Computed values

Crystal	Space group	Case	Method	Remark	Result
GeO7SiY2	Cm	at the lattice parameters of In2GeSiO7	PBE0@PBE	-	theoretical smallest direct gap 7.521 eV
As2In3Sb	P3m1	-	PBEsol	-	energy of formation -0.13 eV/atom
CoF2O3V	Cmcm	-	PBE+U	-	energy of formation -2.11 eV/atom
Ba2Ca2Cu3HgO8	P4/mmm	-	MACE-MPA-0 (machine-learned potential)	-	volume 15.5 Å³/atom
BiGaO3	P6_3/mmc	-	PBEsol	-	shear modulus (Hill average) 45.72 GPa; Young's modulus (Hill average) 124.9 GPa; elastic constant C11 184.4 GPa; elastic constant C12 124.1 GPa; elastic constant C13 147.0 GPa; elastic constant C33 216.2 GPa
BIn3P4	P-43m	-	PBEsol	-	Poisson's ratio (Hill average) 0.287; Vickers hardness (empirical estimate) 6.164 GPa; longitudinal speed of sound in a polycrystal 5.391 km/s; transverse speed of sound in a polycrystal 2.948 km/s; elastic Debye temperature 353.8 K
Pb4SSe2Te	C2/m	-1% [010] uniaxial strain	LDA (VWN)	doubtful: the gap is so narrow that the bands may be inverted	mean electron mass 0.11 m_e
C3CrNbTa	I4mm	-	PBE	-	theoretical band gap 0.00 eV
S4SnV	C2/m	under uniaxial strain of +2.4% in the [001] direction, other dimensions fixed	PBE+D3(BJ)	-	mean distance to the nearest neighbour 2.417 Å; shortest distance from V to its first shell of neighbours 2.378 Å; longest distance from V to its first shell of neighbours 2.401 Å
Sr2TiSnO6	Fm-3m	-	PBEsol	-	volume 12.6 Å³/atom
Bi	P4/nmm	-	PW91	doubtful: it includes the strain energy of another functional's geometry	energy relative to the Pm-3m structure -16.52 meV/atom
Hf2O8TiZr	Cmm2	-1% [100] uniaxial strain	PET-MAD-S 1.6 (machine-learned potential)	-	energy relative to the unstrained cell 1.479 meV/atom; uniaxial stress, positive in tension -3.938 GPa